compound; symmetry; method; direction-averaged hole mass mh (harmonic mean) [m_0]
hexagonal Mg₂Sn₃O₈; P6₃mc; r²SCAN+rVV10; 3.161